First-principles data

DFT-PBEsol gives Ag2AlSn in P4/mmm, no. 123 a formation energy of 0.04 eV per atom.

DFT-PBEsol gives AlBF4 in I-42m, no. 121 a formation energy of -2.33 eV per atom.

DFT-HSE06 gives CsNa2ScCl6 in R3 a formation energy of -2.12 eV per atom.

DFT-HSE06 gives Sn7Pb in P-43m a formation energy of 0.04 eV per atom.

SCAN+rVV10 gives Be3HgTe4 in P-43m, no. 215 a formation energy of -0.31 eV per atom.

AM05 predicts that Fe3RuPt8 in C2/m, no. 12 (remark: not the ground state; doubtful: it includes the strain energy of another functional's geometry) has a formation energy of -0.14 eV per atom.

MACE-MPA-0 (machine-learned potential) predicts that LaTiO in P4/nmm, no. 129 has a formation energy of -1.86 eV per atom.

DFT (LDA) gives ScSn2 in Cmcm, no. 63 a formation energy of -0.54 eV per atom.

SCAN+rVV10 predicts that Cd3HgZn3S7 in R3m, no. 160 (remark: doubtful: it includes the strain energy of another functional's geometry) has a formation energy of -0.75 eV per atom.

MACE-MPA-0 (machine-learned potential) predicts that TaRuZnNi in Pmmm has a formation energy of -0.24 eV per atom.

r2SCAN+rVV10 gives Sc2Sb in P4/nmm, no. 129 a formation energy of -0.91 eV per atom.

DFT-HSE06 predicts that Zr8TaW in P-1, no. 2 has a formation energy of 0.13 eV per atom.

DFT (LDA) predicts that HfZrTiTeS5 in P1, no. 1 has a formation energy of -1.57 eV per atom.

AM05 gives HfZrTi2Nb2N6 in Amm2, no. 38 (remark: doubtful: it includes the strain energy of another functional's geometry) a formation energy of -1.58 eV per atom.

PBEsol+D3(BJ) predicts that Li3AlGa2O6 in C2/m, no. 12 (remark: doubtful: it includes the strain energy of another functional's geometry) has a formation energy of -2.50 eV per atom.

AM05 gives HfSn5Se12 in C2, no. 5 (remark: doubtful: it includes the strain energy of another functional's geometry) a formation energy of -0.43 eV per atom.

rVV10 predicts that HfZrTiS6 in R3 has a formation energy of -1.60 eV per atom.

vdW-DF-cx gives Ta4GaSi in I422, no. 97 (remark: doubtful: it includes the strain energy of another functional's geometry) a formation energy of -0.39 eV per atom.

RPA@r2SCAN predicts that Hf2MnAu in P4/mmm, no. 123 has a formation energy of -0.33 eV per atom.

PET-MAD-S 1.6 (machine-learned potential) predicts that Ga2Al4N3P3 in Cm, no. 8 has a formation energy of -0.74 eV per atom.

LAK gives Ca6MgCd3In2 in I4mm, no. 107 (remark: doubtful: it includes the strain energy of another functional's geometry) a formation energy of -0.37 eV per atom.

DFT-PBEsol gives InAlPAs in Pmc2_1, no. 26 a formation energy of -0.34 eV per atom.

DFT-r2SCAN predicts that RbIrSe2 in P-3m1, no. 164 has a formation energy of -0.74 eV per atom.

DFT-r2SCAN predicts that Cu2MnGeS2Te2 in Fmm2, no. 42 has a formation energy of -0.38 eV per atom.